the intermediate in the aqueous cleavage of the W-O bond of WO2(OH)-OWO2OH (a cluster model of WO3) by HF, 3 further explicit waters, etchant at 1 mol/L, a path on which the metal first binds the new group; at this point: with the bond whole and a new group other than water on the metal | ωB97M-V/SMD//B3LYP-D4 | Wiberg bond index (WBI) for the W-O bond to the departing group 0.65 | charge of the central W in Knizia's intrinsic atomic orbital scheme 2.10 e | charge of the departing O atom in the intrinsic atomic orbital basis -0.81 e | WBI of the newly formed W–F bond 0.60
TS1 for W–O cleavage by HBr in the WO3 cluster model WO2(OH)-OWO2OH in aqueous solution, 3 further explicit waters, etchant at 1 mol/L, its parts already together, a path on which the metal first binds the new group; at this point: W-Br forms | ωB97M-V/SMD//B3LYP-D4 | Wiberg bond index (WBI) for the W-O bond to the departing group 0.53 | charge of the central W in Knizia's intrinsic atomic orbital scheme 2.10 e | charge of the departing O atom in the intrinsic atomic orbital basis -0.79 e | bond order (Wiberg) of the nascent W–Br bond 0.04
2nd TS of W-O scission in WO3 wet etching (etchant HCl, water solvent, cluster model WO2(OH)-OWO2OH), 3 further explicit waters, etchant at 1 mol/L, its parts already together, a path on which the metal first binds the new group; at this point: H transfer | ωB97M-V/SMD//B3LYP-D4 | Wiberg bond index (WBI) for the W-O bond to the departing group 0.30 | charge of the central W in Knizia's intrinsic atomic orbital scheme 1.96 e | charge of the departing O atom in the intrinsic atomic orbital basis -0.85 e
first intermediate in the aqueous cleavage of the W-O bond of WO2(OH)-OWO2OH (a cluster model of WO3) by H2O2 (keeping its O-O bond), 3 further explicit waters, etchant at 1 mol/L, a path on which the metal first binds the new group; at this point: with the bond whole and a new group other than water on the metal | ωB97M-V/SMD//B3LYP-D4 | Wiberg bond index (WBI) for the W-O bond to the departing group 0.61 | charge of the central W in Knizia's intrinsic atomic orbital scheme 2.05 e | charge of the departing O atom in the intrinsic atomic orbital basis -0.80 e
second intermediate in W–O bond cleavage of WO2(OH)-OWO2OH (WO3 cluster model) by H3PO4 in water, 3 further explicit waters, etchant at 1 mol/L, a path on which the metal first binds the new group; at this point: with the bond whole and a new group other than water on the metal | ωB97M-V/SMD//B3LYP-D4 | Wiberg bond index (WBI) for the W-O bond to the departing group 0.32 | charge of the central W in Knizia's intrinsic atomic orbital scheme 2.07 e | charge of the departing O atom in the intrinsic atomic orbital basis -0.81 e